Calculated properties

## D019 Co₃Pt, isolated Ge impurity
DFT-r2SCAN results
remark: it replaces Co; with a chemical potential of -0.1 eV for the replaced atom
heat of solution from its element: 0.06 eV

## CrNiP (space group Pnma), dilute Cu solute
DFT-r2SCAN results
remark: it replaces Cr
heat of solution at saturation: 0.13 eV
change of volume: -1.3 Å³ per solute atom

## CuIn₃P₂Te₂ (space group P4̄m2, No. 115), copper vacancy
r2SCAN+rVV10 with HSE06 band edges results
transition level above valence band (0/-1): 0.04 eV
transition level below conduction band (0/-1): 0.76 eV

## Ta₂NbO₇F (space group Cmmm, No. 65), (100) surface, terminated by 2 O, with Ta₂NbO₃F beneath
DFT-r2SCAN results
surface energy: 0.62 J/m2

## Zr2CS MAX phase (space group P63/mmc), neutral Zr vacancy, Zr-rich
DFT-r2SCAN results
formation energy: 4.39 eV

## SrAlNbO₅ (space group C2/c, No. 15), (102̄) surface, terminated by 2 O, with SrAlNbO beneath
DFT-r2SCAN results
surface energy: 1.16 J/m2

## Co₂FeAl (space group Fm3̄m, No. 225), isolated Ni impurity
DFT-r2SCAN results
remark: it replaces Co
heat of solution at saturation: -0.07 eV
change of volume: 1.8 Å³ per solute atom
solute moment: 0.6 μB

## K₃(CO₃)F (space group R3̄c, No. 167), fluorine-on-oxygen antisite
r2SCAN with HSE06 band edges results
unpaired electrons (charge +1): 0.00
unpaired electrons (charge 0): 1
unpaired electrons (charge -1): 0.00

## CdₓFe₁₋ₓSe (x = 0.875) (space group P6₃mc, No. 186), random substitutional alloy
DFT-HSE06 results
calculated band gap: 1.71 eV

## Zn2Ti3O8 (space group P4332), interstitial H
r2SCAN with HSE06 band edges results
remark: further charges may be stable
transition level above valence band (+1/0): 3.86 eV
transition level below conduction band (+1/0): 0.56 eV

## Mg2HgZnSe4 (space group I-42m), Al on Mg's site
DFT-HSE06 results
transition level above valence band (+1/0): 2.11 eV
transition level below conduction band (+1/0): 0.02 eV

## Si2Te3S (space group Cm), (20-1) surface, ending in Te over S, from the bulk band edges
r2SCAN+rVV10 results
ionization potential: 5.37 eV

## Ba₄Y₂Cu₅FeO₁₄ (space group Cmmm, No. 65), (010) surface, terminated by 2 Ba, with 2 O beneath and, on the other side, terminated by 2 Cu, with 4 O beneath
DFT-r2SCAN results
mean surface energy: 0.83 J/m²
mean tensile surface stress averaged over directions: 1.5 N/m

## Ge-I, substitutional sulfur atom paired with a substitutional arsenic atom
DFT-r2SCAN results
remark: at or just beyond a band edge in HSE06
transition level above valence band (+1/-1): 0.60 eV

## ZnAl₂S₄ (space group Fd3̄m, No. 227), iron atom occupying a zinc lattice site
r2SCAN with HSE06 band edges results
emission width at 300 K (electron capture at charge +1): 0.32 eV

## litidionite (KNaCuSi₄O₁₀), (010) surface, O-terminated, with O beneath
DFT-r2SCAN results
surface energy: 0.60 J/m2